[r²SCAN] diamond cubic silicon (Fd-3m, No. 227), Ag on a lattice site (Ag_Si), q = +1 (remark: rough, as its electronic state depends on the k-points; sensitive to a small gap between the defect's levels): Ag self-force constant along the softest principal axis = 5.4 eV/Å², intermediate principal value of the onsite force-constant tensor Φ_ii of the silver atom = 6.0 eV/Å², maximum principal value of the onsite force-constant tensor Φ_ii of the silver atom = 10.2 eV/Å²
[ωB97M-V/SMD//B3LYP-D4 with no outer waters] the aqueous equilibrium [As(OH)3] + C4H6O6 ⇌ [As(C4H4O6)(OH)] + 2 H2O, ligand, in any protonation state: L-tartrate (remark: not checked against measurements, and ωB97M-V/SMD's mean absolute error on binding constants is 8.1 log units): log K_eq at 25 °C = 1.5, standard reaction Gibbs energy at 25 °C = -8.3 kJ mol⁻¹
[ωB97X-D3(BJ)] gaseous Rh(O2CH)⁻, quartet, anion of: (formato)rhodium (remark: a ground state's spin is unsure): vibrational zero-point energy = 0.616 eV, harmonic wavenumber of the lowest-frequency vibration = 134 1/cm, ω_max (harmonic) = 2874 1/cm
[binary-encounter-Bethe (BEB) theory on Hartree-Fock orbitals with an ωB97M-V threshold] gaseous CH2SiH3, name: silylmethyl radical (remark: not checked against measurements): total electron impact ionisation cross-section at 10 eV = 0.0586 Å², total electron impact ionisation cross-section at 12 eV = 0.232 Å², total electron impact ionisation cross-section at 15 eV = 0.970 Å², total electron impact ionisation cross-section at 20 eV = 2.68 Å², total electron impact ionisation cross-section at 30 eV = 5.10 Å², total electron impact ionisation cross-section at 50 eV = 6.79 Å²
[ωB97M-V//ωB97X-D3(BJ)] gas-phase silylation MoH2Cp2 + Si2H6 → MoH(SiH3)Cp2 + SiH4 (remark: not checked against measurements; a lower saddle may exist): enthalpy of activation at 298 K (singlet pathway, from separated reactants) = 185.9 kJ mol⁻¹
[r2SCAN ΔSCF on r2SCAN+rVV10 geometries] bare AlN(10-10), F atom (bonded to Si, and to Al of the surface; one of 2 alike) of intact adsorbed SiF4, coverage 1.08 per nm² (remark: its lab check passed, but had no case like this; at best metastable, as a reacted form is lower; less sure, as electrons probably drifted into a level that the hole pulls down): F 1s core-electron binding energy (CEBE) from the adsorbate-free substrate's vacuum level on a scale anchored to one measured line = 694.57 eV
[optB88-vdW//r2SCAN+rVV10] clean Ir(111) surface, butanethiol adsorbed, lateral cell area: 1.02 nm² (remark: not checked against measurements): molecular E_ads, negative for exothermic adsorption = -1.69 eV
[ωB97M-V//r2SCAN+rVV10] MeOH adsorbed on amorphous Si3N4 with 4.3 NH2 and 4.3 NH per nm², molecular adsorbate, areal density 0.86 nm⁻² (remark: not checked against measurements; one small patch, and a learned potential made the glass; the surface is metastable, as it has a lower form): electronic adsorption energy ΔE_ads, exothermic negative = -0.76 eV